Computed values

HSE gives Sn2TeSeO10 (C2, no. 5) an onset energy of strong light absorption (abs. coeff. 10/μm) of 4.664 eV, a reflectance at 589 nm of 7.878 %, a refractive index at a wavelength of 589 nm of 1.780, an extinction coefficient at 589 nm of 0.000, a refractive index at a wavelength of 193 nm of 1.824 and an extinction coefficient at 193 nm of 0.420.
r²SCAN gives ordered Au2Si0.5Ge0.5O3 (P1, no. 1) an onset energy of strong light absorption (abs. coeff. 10/μm) of 3.011 eV, a reflectance at 589 nm of 18.66 %, a refractive index at a wavelength of 589 nm of 2.515, an extinction coefficient at 589 nm of 0.107, a refractive index at a wavelength of 193 nm of 1.936 and an extinction coefficient at 193 nm of 1.083.